DFT results

At the r²SCAN level, W2N3 [P31] shows a plasma energy of 0.68 eV, a square root of the mean-square Fermi velocity of 2.53 ×10⁵ m/s, a figure of merit ρ_0λ of 345 ×10⁻¹⁶ Ω m², a smallest principal plasma frequency of 0.48 eV, a plasma frequency along the direction where it is highest of 0.76 eV and a product of bulk resistivity and mean free path (ρ_0λ) along the optimal axis of 312 ×10⁻¹⁶ Ω m².

According to r2SCAN+rVV10, Eu(SH)I [P63mc] has a hull distance of 31 meV/atom, an atomisation energy per atom of 3.68 eV per atom, a calculated density of 4.63 g/cm³ and a formation energy with SOC of -1.354 eV per atom.

At the r2SCAN+rVV10 level, AgInPoSe [I212121] shows an atomic volume of 31.5 A^3/atom.

According to r2SCAN shifted to the HSE06 gap, K6CdO4 [P63mc] has an ordinary refractive index at 589 nm of 1.82 and a real part of the refractive index for E ∥ c at 589 nm of 1.81.

According to r²SCAN, VPt12Zn3 [P4/mmm] has an atomic volume of 14.7 A^3/atom.

At the r2SCAN+rVV10 level, recoil-free γ-ray resonance absorption by neptunium-237 in Cs2MnNp2S6 [C2/m] shows an isomer shift at Np nuclei (NpAl2 standard) of -4 mm/s.

At the r²SCAN level, La3BiO4Cl4 [Amm2] shows a number of 6p electrons per bismuth atom in filled states of 1.3, a mean energy of the filled bismuth 6p states measured from the valence band edge of -2.89 eV, a number of 2p electrons per oxygen atom in filled states of 4.8, a mean energy of the filled oxygen 2p states measured from the valence band edge of -1.47 eV, a number of 3p electrons per chlorine atom in filled states of 5.5 and a mean energy of the filled chlorine 3p states measured from the valence band edge of -1.80 eV.

According to r²SCAN, Ba2SnF8 [C2/m] has an elastic constant C11 of 98.7 GPa, an elastic constant C12 of 14.6 GPa, an elastic constant C13 of 50.1 GPa, an elastic constant C22 of 89.3 GPa, an elastic constant C23 of 22.3 GPa and an elastic constant C33 of 89.7 GPa.

According to r2SCAN+rVV10, Y(OH)2Br [P21/m] has a number of 4p electrons per bromine atom in filled states of 5.5 and a mean energy of the filled bromine 4p states measured from the valence band edge of -1.54 eV.

At the r²SCAN level, La3BC2Br2 [Pnma] shows an avg. Bader charge (La) of 1.64 e, an avg. Bader charge (B) of 1.20 e, an avg. Bader charge (C) of -2.27 e and an avg. Bader charge (Br) of -0.79 e.

According to r²SCAN, MgCu3Zn3 [P63/m] has an interband ε_2 at 0.5 eV of 81, an interband ε_2 at 0.75 eV of 62, an interband ε_2 at 1 eV of 38, an interband ε_2 at 1.25 eV of 18, an interband ε_2 at 1.5 eV of 11 and an interband ε_2 at 2 eV of 6.1.

At the r2SCAN+rVV10 level, SiC6N4H8F6 [Cmmm] shows a valence-band separation E_v1 − E_v2 of 1.16 eV.